Computed values

Q: What does r2SCAN give for BaPd2As2 (P4/mmm)?
A: The γ (most stable face and termination) is 0.37 J/m^2 and the Φ (lowest-energy face, lowest-energy termination) is 3.52 eV.

Task: estimate the r2SCAN result for actinium iridium boride (Ac3Ir7B2) (R-3m).
Answer: γ (most stable face and termination) 1.28 J/m^2 and Φ (lowest-energy face, lowest-energy termination) 2.31 eV

Q: What does r2SCAN give for calcium yttrium sulfide (CaYS2) (P4/nmm)?
A: The γ (most stable face and termination) is 0.48 J/m^2.

Task: estimate the r2SCAN+rVV10 result for BaAuSb (P63/mmc).
Answer: γ (most stable face and termination) 0.68 J/m^2